Computed values

With isotropic Eliashberg theory in PBEsol, we obtain for trigonal hafnium niobium carbide (HfNb2C3) [P-3m1, No. 164] an isotropic Migdal–Eliashberg critical temperature of 4.4 K.

Calculations on tetragonal hafnium zirconium nitride (Hf4ZrN5) [I4/m, No. 87] with isotropic Eliashberg theory in r²SCAN yield an isotropic Migdal–Eliashberg critical temperature of 10.9 K.

With isotropic Eliashberg theory in r²SCAN, we obtain for monoclinic hafnium nitride (Hf4N3) [C2/m, No. 12] an isotropic Migdal–Eliashberg critical temperature of 1.2 K.

Calculations on orthorhombic Sr-Mg-Ag compound Sr2Mg5Ag5 [Pmmm, No. 47] with isotropic Eliashberg theory in r²SCAN yield an isotropic Migdal–Eliashberg critical temperature of 0.0 K.

With isotropic Eliashberg theory in r²SCAN, we obtain for orthorhombic La4P3Se [Cmmm, No. 65] an isotropic Migdal–Eliashberg critical temperature of 0.0 K.

With isotropic Eliashberg theory in r²SCAN, we obtain for trigonal calcium aluminum germanide (CaAlGe2) [P-3m1, No. 164] an isotropic Migdal–Eliashberg critical temperature of 0.0 K.

With isotropic Eliashberg theory in r²SCAN, we obtain for Pd6Ag2S [Fm-3m] an isotropic Migdal–Eliashberg critical temperature of 0.0 K.

Calculations on MoNiB2 [Pnma] with isotropic Eliashberg theory in PBEsol yield an isotropic Migdal–Eliashberg critical temperature of 0.0 K.